MoReO6 (space group P4/mmm) (external pressure of 7.5 GPa) was studied in optB88-vdW, where its mean atomic volume equals 13.3 Å³ per atom. Within PBE, AlScIn2O6 (space group Cm) is found to have a mean atomic volume of 12.2 Å³ per atom. Within PBEsol, MoNb3O8 (space group C222) (+0.75% uniaxial strain parallel to [001]) is found to have a mean atomic volume of 11.5 Å³ per atom. Within r2SCAN+D3(BJ)-ATM, Al2InBAs4 (space group R3m) is found to have a mean atomic volume of 21.8 Å³ per atom.